Within transition-state theory on rev-vdW-DF2//r2SCAN+rVV10, the reaction MoO2Cl2 → MoO2Cl* + Cl* at a full inhibitor layer of pyridine (bound by pyridine → C5H4N* + ½ H2; 4.5 per nm²) on bare TiN(100) (1.78 nm² cell, gas at 10 Pa) (remark: not checked against measurements; from a constrained structure, not a true saddle; the top may be a constrained point on the way into the layer; with estimated vibrations) is found to have a log10 of the reverse rate constant in s⁻¹ (400 °C) of 4.9.

The reaction O-H* + Ru(cymene)(chd) → O-Ru(cymene)(chd·H)* (Ru(cymene)(chd) = (1,3-cyclohexadiene)(p-cymene)ruthenium) on a-Al2O3 with a surface OH coverage of 7.2 per nm² (lateral cell area 1.11 nm², under 10 Pa of gas) was studied in transition-state theory on HSE06-D3(BJ)//r2SCAN+rVV10 (remark: r2SCAN+rVV10 missed its lab check on sticking probabilities; a lower path may exist; crowded by its periodic images; one patch of a glass that a learned potential made; the saddle may be that of another motion; the slab has a lower form), where its log10 of the reverse rate constant in s⁻¹ (250 °C) equals 11.1.

The reaction C6H6N* + H2O → aniline + OH* at a full inhibitor layer of aniline (bound by aniline → C6H6N* + ½ H2; 2.0 per nm²) on bare W(110) (1.48 nm² cell, gas at 10 Pa) was studied in transition-state theory on r2SCAN+rVV10 (remark: this method missed its lab check on layers' densities and losses; a higher saddle may lie on the way; the saddle covers only part of the step; the top comes before the co-reactant splits), where its log10 of the reverse rate constant in s⁻¹ (250 °C) equals 6.3 and its log10 of the reaction probability per collision (250 °C) equals -14.8.

The reaction Ru(EtCp)* + H2 → RuH(EtCp)* + H* (with that H on an atom that held the fragment) on amorphous Si3N4 with 4.3 NH2 and 4.3 NH per nm², carrying the product of N-H* + Ru(EtCp)(dmpd) → N-Ru(EtCp)* + Hdmpd (1.16 nm² cell, gas at 10 Pa) was studied in transition-state theory on rev-vdW-DF2//r2SCAN+rVV10 (remark: not checked against measurements; a higher saddle may lie on the way; an unconfirmed saddle; from a constrained structure, not a true saddle; its edge-sharing tetrahedra may be unusually reactive; one patch of a glass that a learned potential made; the precursor's own reaction is doubtful; the reference surface relaxed to a lower form; the slab has a lower form), where its log10 of the reverse rate constant in s⁻¹ (250 °C) equals 5.4.

Within transition-state theory on optB88-vdW//r2SCAN+rVV10, the reaction C5H9O* → C4H9* + CO* at a full inhibitor layer of pivalic acid (bound by tBuCOOH → C5H9O* + O* + ½ H2; 2.6 per nm²) on bare Mo(110) (1.54 nm² cell) (remark: r2SCAN+rVV10 missed its lab check on layers' densities and losses; the products may lie far above their lowest places) is found to have a log10 of the reverse rate constant in s⁻¹ (250 °C) of 12.8.

Within transition-state theory on ωB97M-V//r2SCAN+rVV10, the reaction [C2H5O]* + Hf(OtBu)4 → OtBu* + [C2H5O]Hf(OtBu)3 (Hf(OtBu)4 = tetrakis(tert-butoxo)hafnium) at a full inhibitor layer of ethanol (bound by EtOH + OH* → C2H5O* + H2O; 5.9 per nm²) on a-HfO2 with a surface OH coverage of 6.7 per nm² (lateral cell area 1.19 nm², under 10 Pa of gas) (remark: not checked against measurements; from a constrained structure, not a true saddle; in the adsorbed product the ligand only bridges to the surface; one patch of a glass that a learned potential made; the constraint may raise the top; with estimated vibrations) is found to have a log10 of the reverse rate constant in s⁻¹ (250 °C) of 9.5.

Within transition-state theory on rev-vdW-DF2//r2SCAN+rVV10, the reaction Ru(tmm)(CO)3 → Ru(tmm)(CO)2* + CO* (Ru(tmm)(CO)3 = tricarbonyl(trimethylenemethane)ruthenium) at a full inhibitor layer of 2,2,6,6-tetramethyl-3,5-heptanedione (enol) (bound by Hthd → C11H19O2* + ½ H2; 1.9 per nm²), less one molecule per cell, on bare ruthenium(0001) (lateral cell area 1.57 nm², under 10 Pa of gas) (remark: not checked against measurements; the inhibitors move aside, over an unknown barrier; with estimated vibrations) is found to have a log10 of the reverse rate constant in s⁻¹ (250 °C) of 9.7 and a log10 of the reaction probability per collision (250 °C) of 0.0.

The reaction Hf(NEtMe)4 → Hf(NEtMe)3* + NEtMe* (Hf(NEtMe)4 = tetrakis(ethylmethylamido)hafnium) at a full inhibitor layer of acetylacetone (enol) (bound by Hacac → C5H7O2* + ½ H2; 2.7 per nm²) on bare copper(111) (lateral cell area 1.48 nm², under 10 Pa of gas) was studied in transition-state theory on r2SCAN+rVV10 (remark: not checked against measurements; a product has no bond to the surface, and might desorb; from a constrained structure, not a true saddle; includes a rearrangement of the surface; the inhibitors move aside, over an unknown barrier; the top may be a constrained point on the way into the layer; with estimated vibrations), where its log10 of the reverse rate constant in s⁻¹ (250 °C) equals -2.2.

Within transition-state theory on rev-vdW-DF2//r2SCAN+rVV10, the reaction O-H* + Hf(NEtMe)4 → O-Hf(NEtMe)3* + HNEtMe (Hf(NEtMe)4 = tetrakis(ethylmethylamido)hafnium) on wurtzite CoO(0001) with 5.7 bridging OH per nm² (a model of cobalt's native oxide) (1.40 nm² cell, gas at 10 Pa) (remark: this method missed its lab check on sticking probabilities; this method nearly closes the oxide's gap) is found to have a log10 of the reverse rate constant in s⁻¹ (250 °C) of 4.0 and a log10 of the reaction probability per collision (250 °C) of 0.0.